{"compound": "baddeleyite-type HfO₂", "system": "point defect W_Hf, charge +2, no free-carrier scattering, averaged over directions", "method": "HSE06 (partly with r2SCAN force constants) + T-matrix and Boltzmann transport", "remark": "the same calculation in r2SCAN missed its lab check on dopants that give free carriers; the defect's scattering is probably a little low; the change in the bonds probably reaches beyond the atoms calculated; the host's anharmonic force constants fit less well than usual", "300 K lattice thermal conductivity at a defect density of 1E17 cm-3 [W m⁻¹ K⁻¹]": 13.1, "κL at 300 K with 1 × 10¹⁸ defects/cm³ [W m⁻¹ K⁻¹]": 13.0, "κ_lat(300 K) at a defect concentration of 1×10¹⁹ cm⁻³ [W m⁻¹ K⁻¹]": 12.9, "κph (T = 300 K, N_def = 1 × 10²⁰ cm⁻³) [W m⁻¹ K⁻¹]": 12.0, "phonon heat conductivity for 1 × 10²¹ defects per cubic centimeter at 300 K [W m⁻¹ K⁻¹]": 8.20}
{"compound": "amorphous mixed oxide of indium, gallium and zinc in the atomic proportions 10:1:1", "system": "O atom (neighbours In at 2.07 Å (which has 5 O), In at 2.10 Å (6 O), In at 2.10 Å (6 O)), defect-free, quenched sample 2, 1 eV broadening, energy scale calibrated to ZnO's measured peak", "method": "r2SCAN with a full core hole", "remark": "such values missed their lab check; a learned potential made the glass", "rising-edge energy at 0.25 Mb in the O K-edge absorption spectrum [eV]": 531.40, "centre of gravity of the oxygen K-edge X-ray absorption spectrum over 528–548 eV [eV]": 537.96, "1st peak energy in O K-XANES (of 2 peaks) [eV]": 533.4, "O K-edge absorption peak energy (2nd of 2 peaks) [eV]": 539.0}